Task: estimate the GGA-PBEsol result for V3C2N (Immm) (+0.5% biaxial strain in the (001) plane).
Answer: V/N 9 Å³/atom

Task: estimate the LDA result for cristobalite-type AlO₄P (I4̄, #82) (-1% equibiaxial strain in (001)).
Answer: strain energy 0.575 meV per atom and mean in-plane stress (negative in compression) -0.290 GPa

Q: What does mBEEF give for MnCo (Pmma)?
A: The computed bandgap energy is 0.0 eV.

Q: What does LDA give for As₂GeMg (I4̄2d, #122)?
A: The E_form is -0.2 eV per atom.

Task: estimate the GGA-PBEsol result for Ca3AgMg2 (P4/mmm).
Answer: DOS within ~0.2 eV of EF 0.843 states/eV per atom, Hill-averaged shear modulus GH 14.01 GPa, VRH Young's modulus 36.39 GPa, second-order elastic constant C11 45.74 GPa, second-order elastic constant C12 20.97 GPa and second-order elastic constant C13 26.44 GPa

Task: estimate the HSE result for Ba2HfFeO6 (Fm-3m).
Answer: magnetic moment per atom 0.4 Bohr magnetons per atom

Q: What does HSE give for N₅Nb₂TaTi₂ (P3m1, #156)?
A: The computed bandgap energy is 0.0 eV.

Q: What does optPBE-vdW give for cubic H₂Lu?
A: The DOS within ~0.4 eV of EF is 0.199 states/eV per atom, the direction-averaged Drude plasma frequency is 5.014 eV and the product of resistivity and electron mean free path, averaged over directions is 14.09 10⁻¹⁶ Ω m².

Q: What does MACE-MPA-0 (machine-learned potential) give for NiPd₇ (Fm3̄m, #225)?
A: The incompressibility is 150 GPa.

Q: What does r²SCAN give for CuVO3 (Cmcm)?
A: The DOS within ~0.2 eV of EF is 0.222 states/eV per atom.

Task: estimate the GGA-PBEsol result for ordered MoSi₀.₅Ge₀.₅ (Amm2, #38).
Answer: minimum optical phonon frequency ω_min at the Γ point (imaginary modes negative) 141.1 1/cm, electron-phonon mass enhancement parameter λ 0.302 and electron mean free path (EMFP) at room temperature 6.561 nm

Q: What does HISS give for ordered SrCaSi₀.₅Ge₀.₅O₄ (C2, #5)?
A: The incompressibility is 98 GPa.

Q: What does PBE0+SOC give for Ag₆N₂O₆SSe (R3, #146)?
A: The speed of sound (shear waves, polycrystal) is 1.375 km s⁻¹ and the θD from elastic constants is 185.2 K.

Q: What does HSE give for Cl₆Mn₂Sr (P3̄1m, #162)?
A: The computed bandgap energy is 5.1 eV.

Task: estimate the BEEF-vdW result for As₂MgP₂ (P2₁/c, #14).
Answer: incompressibility 49 GPa

Task: estimate the HISS result for Y5LaN6 (C2/m).
Answer: computed bandgap energy 1.6 eV

Task: estimate the HSE result for H₆MnNa₃ (R3̄, #148).
Answer: lattice constant a 5.379 angstrom, lattice parameter c 12.87 angstrom, ρ 2.007 g/cm^3, average nearest-neighbour interatomic distance 1.847 angstrom, minimum first-shell coordination distance d_min of Na 2.191 angstrom and d_max from Na to its first coordination shell 3.058 angstrom

Task: estimate the r²SCAN+D3(BJ) result for Y4Se3SCl4 (Fmm2) (+2.25% shear strain between [100] and [001]).
Answer: minimum optical phonon frequency ω_min at the Γ point (imaginary modes negative) 62.86 1/cm

Q: What does r²SCAN give for Cu4Zr2Se3S3 (Cm) (-4.5% biaxial strain in the (001) plane, other dimensions held)?
A: The average nearest-neighbour interatomic distance is 2.298 angstrom, the minimum first-shell coordination distance d_min of S is 2.204 angstrom and the d_max from S to its first coordination shell is 2.741 angstrom.

Q: What does r²SCAN give for ordered Al₀.₂Sc₀.₆Ga₀.₂N (R3m, #160) (remark: without LO-TO splitting)?
A: The highest Γ-point phonon frequency is 722 1/cm.

Task: estimate the MACE-MPA-0 (machine-learned potential) result for BrCd₃Cl₂Sb (Pm, #6).
Answer: V/N 36 Å³/atom

Q: What does HSE give for HfIrCoAl (F-43m)?
A: The E_form is -1.0 eV per atom.

Q: What does GGA-PBEsol give for AlGa₂NP₂ (Imm2, #44)?
A: The incompressibility is 108 GPa.

Q: What does SevenNet-l3i5 (machine-learned potential) give for ordered Ag₂PdGa₀.₅Al₀.₅ (P6̄m2, #187)?
A: The Hill-averaged shear modulus GH is 24.82 GPa, the VRH Young's modulus is 69.02 GPa, the second-order elastic constant C11 is 151.1 GPa, the second-order elastic constant C12 is 115.0 GPa, the second-order elastic constant C13 is 69.23 GPa and the second-order elastic constant C33 is 144.8 GPa.

Q: What does GFN1-xTB (tight binding) give for Si₁₁Sn (P3m1, #156) (remark: doubtful: so small a gap may close between the k-points)?
A: The computed bandgap energy is 0.0 eV.

Task: estimate the SevenNet-0 (machine-learned potential) result for zinc blende Si₀.₅Ge₀.₅ (-1% equibiaxial strain in (110)).
Answer: strain energy 1.729 meV per atom and mean in-plane stress (negative in compression) -1.283 GPa

Task: estimate the GGA-PBEsol result for Mg2HgSeTe2 (P1) (remark: doubtful: it relaxed to a cell whose proportions differ from the given one's by over 8%).
Answer: maximum phonon frequency at Γ (simulation cell) 276.4 1/cm

Q: What does WC give for ordered Ta₀.₅Nb₀.₅Au₅ (C2/m, #12)?
A: The DOS within ~0.4 eV of EF is 0.701 states/eV per atom.

Task: estimate the r²SCAN result for Al₂SrTe₄ (I422, #97) (-2.25% equibiaxial strain in (001)).
Answer: minimum optical phonon frequency ω_min at the Γ point (imaginary modes negative) 41.48 1/cm, mean high-frequency relative permittivity 6.672 and zero-frequency electronic refractive index (directional average) 2.583

Q: What does GGA-PBEsol give for ordered Ba₀.₅Ca₀.₅IrN (P4̄m2, #115)?
A: The second-order elastic constant C33 is 119.8 GPa, the second-order elastic constant C44 is 33.31 GPa, the direction-averaged Drude plasma frequency is 5.239 eV, the unscreened plasma energy in the basal plane is 6.321 eV, the product of resistivity and electron mean free path, averaged over directions is 14.45 10⁻¹⁶ Ω m² and the ab-plane ρ × λ is 10.18 10⁻¹⁶ Ω m².

Q: What does LDA give for FNa₃Te (Pm3̄m, #221)?
A: The V/N is 19 Å³/atom.

Task: estimate the GGA-PBEsol result for BiBr₆CsZn (P312, #149).
Answer: computed minimum direct band gap 3.473 eV